First-principles data

crystal	system	theory	remark	result
zincblende gallium(III) arsenide	Au at an interstitial site (Au_i), in its lowest form at each charge	r²SCAN	-	relaxation volume at charge +1, Fermi level at the top of the valence band 23.3 Å^3; relaxation volume in charge state +1 with the Fermi level at the conduction band minimum 41.1 Å^3; ∂E^f/∂ε_biax, (001) plane, tensile ε > 0, q = +1, E_F = VBM -121 meV/%; strain derivative of the defect formation energy for uniaxial stress along [110] (tensile strain positive), charge state +1, E_F at the VBM, minimum over defect orientations -67 meV/%; maximum strain derivative of the defect formation energy over orientations, uniaxial tension along [110], charge state +1, Fermi level at the VBM -52 meV/%
hydroxylated anatase TiO2(001), with 4.7 terminal OH per nm²	reaction O-H* + Ti(NEt2)4 → O-Ti(NEt2)3* + HNEt2 (first ligand exchange), 1.28 nm² cell	r²SCAN+rVV10	this method missed its lab check on barriers; a barrierless path may exist; a higher saddle may lie on the way; a lower path may exist; crowded by its periodic images; no saddle was found	activation barrier from the start of the path 0.50 eV; overall activation energy, largest rise from any state to a later one, with desorption included 0.50 eV